SmTeF (space group P4/nmm) | DFT-PBEsol | cell volume per atom: 21 Å^3/atom
Hf5Ir4Co (space group P4/mmm) | HSE12s (remark: not the ground state) | calculated band-gap energy: 0.0 eV
PdNi6Co2In3 intermetallic (space group P3m1) | DFT-r2SCAN (remark: doubtful: it includes the strain energy of another functional's geometry) | formation energy: 0.1 eV per atom
Sc3RuIr2Al3 intermetallic (space group P-62m) | vdW-DF-cx (remark: doubtful) | density of states within about 0.2 eV of the Fermi energy: 0.776 states/eV per atom
Hf4InC2Bi (space group P-6m2) | r2SCAN+rVV10 (remark: doubtful: it includes the strain energy of another functional's geometry) | formation energy: -0.8 eV per atom
strontium calcium copper oxide SrCaCu4O4 (space group I-4m2) | DFT-PBEsol | effective mass of electrons: 0.26 m_0
CuIn5S4Se4 (space group P-42m) | DFT-PBEsol | lowest zone-center optical phonon frequency (negative if imaginary): 42.42 cm^-1
In2Zn2As2SeS (space group Pm) | DFT-HSE06 | optical absorption threshold at 10 per micron: 2.724 eV | R at 589 nm: 25.84 % | RI at 589 nm: 3.056 | absorption index k at 589 nm: 0.182 | RI at 193 nm: 1.925 | absorption index k at 193 nm: 2.347